DFT results

With DFT-PBE, we obtain for PtCu2 in P-3m1, #164 a lowest q = 0 optical phonon frequency ν_opt (minus sign if imaginary) of 77.04 cm⁻¹.

With DFT-PBEsol, we obtain for NaYbS2 in R-3m, #166 (remark: 4f levels left out) a calculated smallest valence-to-conduction band gap at the same k-point of 3.115 eV.

Calculations on ordered In0.5Ga0.5As in P4/mmm, #123 with DFT (r2SCAN) yield a mass per unit volume of 6.332 g/cm^3, an average distance from each atom to its closest neighbor of 2.791 Å, a unit-cell parameter a of 3.592 Å, a lattice constant c of 6.798 Å and an average As-site bond length (9 nearest neighbors) of 3.015 Å.

Calculations on NiAgCu2 in R3m, #160 (uniaxial strain ε = -2% along [0001]) with DFT-PBE yield a density of states within about 0.2 eV of the Fermi energy of 0.565 states/eV per atom, an avg. Fermi velocity vF of 5.199 10⁵ m/s, a strain energy of 2.990 meV per atom and a uniaxial stress σ (positive in tension) of -3.570 GPa.

Calculations on SiGe in R-3m (+1.5% uniaxial strain along [0001], other dimensions held) with HSE06@PBE yield a calculated smallest valence-to-conduction band gap at the same k-point of 1.648 eV.

Experimentally, GaN (P63mc) has a formation enthalpy of -37.7 kcal/mol (N2 equilibrium pressure). Calculations on GaN with DFT-PBE (remark: doubtful: it includes the strain energy of another functional's geometry) yield an E_f of -0.45 eV/atom.

With DFT-PBE, we obtain for ordered InP0.5As0.5 in Cm, #8 an average In-site bond length (4 nearest neighbors) of 2.630 Å.

With DFT-PBEsol, we obtain for 312 MAX phase Ti3C2Ge an average volume per atom of 12.0 Å^3/atom.